DFT results

Within RPBE on rescaled r²SCAN geometries, a free-standing 1.3 nm diameter [100] nanowire of HfSi2 (Cmcm) (30 atoms per repeat, as Hf10Si20) (remark: not checked against measurements; partly reconstructed from the ideal cut) is found to have an excess energy over the bulk crystal (0 K) of 0.482 eV/atom and an excess energy per nominal surface area (0 K) of 1.52 J/m².
Within RPBE on rescaled r²SCAN geometries, a free-standing 1.51 nm diameter [001] nanowire of TiSi2 (Cmcm) (45 atoms per repeat, as Ti15Si30) (remark: not checked against measurements) is found to have an excess energy over the bulk crystal (0 K) of 0.387 eV/atom and an excess energy per nominal surface area (0 K) of 1.62 J/m².
A freestanding (010) thin film (t = 1.16 nm) of AlCu3 (Pmmn, orthorhombic) (a shorter than b, 9 atomic layers, Al/Cu-terminated on both faces) was studied in PBEsol on rescaled r²SCAN geometries (remark: not checked against measurements), where its excess energy over the bulk crystal (0 K, surplus atoms referred to Al metal) equals 0.196 eV/atom and its excess energy per nominal surface area (0 K, surplus atoms referred to Al metal) equals 1.52 J/m².
A freestanding [110]-oriented nanowire, 0.45 nm in diameter, of AlSc (Pm-3m, cubic) (4-atom Al2Sc2 repeat unit) was studied in r²SCAN (remark: not checked against measurements; magnetic here, unlike the bulk, perhaps spuriously), where its excess energy over the bulk crystal (0 K) equals 1.857 eV/atom and its excess energy per nominal surface area (0 K) equals 1.75 J/m².
A freestanding (111) thin film (t = 1.2 nm) of nickel (Ni) (Fm-3m, cubic) (number of atomic layers N = 6) was studied in RPBE on rescaled PBEsol geometries (remark: not checked against measurements), where its excess energy over the bulk crystal (0 K) equals 0.191 eV/atom and its excess energy per nominal surface area (0 K) equals 1.68 J/m².
A freestanding (10-10) thin film (t = 1.68 nm) of dipalladium silicide (Pd2Si) (P-62m, hexagonal) (atomic layers: 21, termination: Pd on Si (both surfaces), as-cut outer layer spacing: 0.34 Å) was studied in PBEsol on rescaled r²SCAN geometries (remark: not checked against measurements), where its excess energy over the bulk crystal (0 K) equals 0.178 eV/atom and its excess energy per nominal surface area (0 K) equals 1.72 J/m².
Within PBEsol on rescaled r²SCAN geometries, a freestanding [100]-oriented nanowire, 2.04 nm in diameter, of iridium (Ir) (Fm-3m, cubic) (88-atom repeat unit) (remark: not checked against measurements) is found to have an excess energy over the bulk crystal (0 K) of 0.607 eV/atom and an excess energy per nominal surface area (0 K) of 3.50 J/m².
A freestanding (001) thin film (t = 0.66 nm) of Al3Hf (I4/mmm, tetragonal) (D0₂₂ structure, 3 atomic layers, Al-terminated on both faces) was studied in r²SCAN (remark: not checked against measurements), where its excess energy over the bulk crystal (0 K, surplus atoms referred to Al metal) equals 0.422 eV/atom and its excess energy per nominal surface area (0 K, surplus atoms referred to Al metal) equals 1.32 J/m².
Within r²SCAN, a freestanding (10-10) thin film (t = 1.24 nm) of tantalum heminitride (Ta2N) (P-3m1, trigonal) (14 atomic planes, both surfaces truncated at the Ta plane 0.89 Å above the next Ta plane) (remark: not checked against measurements; magnetic here, unlike the bulk, perhaps spuriously) is found to have an excess energy over the bulk crystal (0 K, surplus atoms referred to Ta metal) of 0.366 eV/atom and an excess energy per nominal surface area (0 K, surplus atoms referred to Ta metal) of 2.73 J/m².
Within PBEsol on rescaled r²SCAN geometries, a freestanding [100]-oriented nanowire, 0.48 nm in diameter, of AlOs (Pm-3m, cubic) (4-atom Al2Os2 repeat unit) (remark: not checked against measurements) is found to have an excess energy over the bulk crystal (0 K) of 2.217 eV/atom and an excess energy per nominal surface area (0 K) of 3.16 J/m².
Within r²SCAN, a freestanding [2-1-10]-oriented nanowire, 0.56 nm in diameter, of Al3Cu2 (P-3m1, trigonal) (7-atom Al4Cu3 repeat unit) (remark: not checked against measurements) is found to have an excess energy over the bulk crystal (0 K, surplus atoms referred to Cu metal) of 0.942 eV/atom and an excess energy per nominal surface area (0 K, surplus atoms referred to Cu metal) of 1.46 J/m².
A freestanding [0001]-oriented nanowire, 0.97 nm in diameter, of Al3Pd2 (P-3m1, trigonal) (24-atom Al14Pd10 repeat unit) was studied in PBEsol on rescaled r²SCAN geometries (remark: not checked against measurements), where its excess energy over the bulk crystal (0 K, surplus atoms referred to Pd metal) equals 0.636 eV/atom and its excess energy per nominal surface area (0 K, surplus atoms referred to Pd metal) equals 1.56 J/m².
A freestanding [110]-oriented nanowire, 0.48 nm in diameter, of ditungsten nitride (W2N) (I41/amd, tetragonal) (9-atom W6N3 repeat unit) was studied in RPBE on rescaled r²SCAN geometries (remark: not checked against measurements; partly reconstructed from the ideal cut), where its excess energy over the bulk crystal (0 K) equals 1.412 eV/atom and its excess energy per nominal surface area (0 K) equals 2.20 J/m².
Within PBEsol on rescaled r²SCAN geometries, a freestanding (111) thin film (t = 2.31 nm) of titanium monoaluminide (TiAl) (P4/mmm, tetragonal) (10 atomic layers thick, indices refer to the four-atom unit cell) (remark: not checked against measurements) is found to have an excess energy over the bulk crystal (0 K) of 0.162 eV/atom and an excess energy per nominal surface area (0 K) of 1.89 J/m².
A freestanding (111) thin film (t = 0.35 nm) of gold dialuminide (AuAl2) (Fm-3m, cubic) (atomic layers: 3, termination: Al on Au (both surfaces), as-cut outer layer spacing: 0.87 Å) was studied in RPBE on rescaled r²SCAN geometries (remark: not checked against measurements), where its excess energy over the bulk crystal (0 K) equals 0.488 eV/atom and its excess energy per nominal surface area (0 K) equals 0.73 J/m².
A freestanding [2-1-10]-oriented nanowire, 0.66 nm in diameter, of Al3Ni2 (P-3m1, trigonal) (10-atom Al6Ni4 repeat unit) was studied in r²SCAN (remark: not checked against measurements), where its excess energy over the bulk crystal (0 K) equals 1.137 eV/atom and its excess energy per nominal surface area (0 K) equals 2.21 J/m².